Simulation summary

rev-vdW-DF2 predicts that MoCl$_5$ on clean Cu(100) (coverage 0.99 per nm², intact) has a shortest Mo-Cu bond length between adsorbate and surface of 2.75 Å.